Crystal  Symmetry  Functional  Result
tetragonal B2Nb3  P4/mbm, no. 127  r²SCAN  Drude plasma frequency 4.62 eV; root-mean-square Fermi velocity 6.16 ×10⁵ m/s; interconnect figure of merit ρλ 14.8 ×10⁻¹⁶ Ω m²; minimum plasma frequency 4.21 eV; maximum plasma frequency 5.36 eV; ρλ product along the best axis 11.3 ×10⁻¹⁶ Ω m²
TlAgO2  R-3m  r²SCAN  real relative permittivity (n² − k²) at 633 nm 7.4; Im(ε) at 633 nm 0.82